The initial uptake of HfCl4 after the inhibitor butylphosphonic acid (100 Pa; a full layer wherever it stays) on bare Ru(0001) versus amorphous HfO2 with 6.7 OH per nm² (precursor at 10 Pa) was studied in transition-state theory on r2SCAN+rVV10 (no better than guessing on published processes) (remark: this method missed its lab check on sticking probabilities; first steps on ideal surfaces, not a film's selectivity; one patch of a glass that a learned potential made; this approach missed its lab check on selectivity; uptake on HfO2 may be too high; uptake on Ru(0001) is rough), where its log10 of the Ru(0001)/HfO2 uptake rate ratio at 150 °C equals -22.2 and its log10 of the Ru(0001)/HfO2 uptake rate ratio at 250 °C equals -18.3.